Calculated properties

Compound, System, Method, Result
gas-phase addition of HF to MoO2Cl2 to form MoO(OH)Cl2F, -, ωB97X-D3(BJ), "r_H–F (broken bond, product geometry) 4.16 Å; Mayer bond order of the broken H-F bond in the product 0.00; newly formed Mo–F bond distance in the product 1.85 Å; product Mayer bond order for the newly created Mo–F bond 0.90; newly formed H–O bond distance in the product 0.97 Å; product Mayer bond order for the newly created H–O bond 0.93"
"product complex (PC) for InFI2 + HI → InI3 + HF (protolysis, gas phase)", singlet spin state, ωB97X-D3(BJ), H-F internuclear distance for the bond formed in going from reactants to products 0.94 Å; Mayer bond order (MBO) of the H–F bond created during the reaction 0.89
the transition state of the gas-phase protolysis NbHF4 + H2 → NbH2F3 + HF, singlet path, ωB97X-D3(BJ), distance between the H and F atoms of the bond being made 1.14 Å; Mayer bond order of the incipient H···F bond 0.46
the product complex of the gas-phase protolysis PtF6 + CH3CH(CH3)OH → Pt(CH3CH(CH3)O)F5 + HF, triplet, ωB97X-D3(BJ), H-F internuclear distance for the bond formed in going from reactants to products 0.94 Å; Mayer bond order (MBO) of the H–F bond created during the reaction 0.91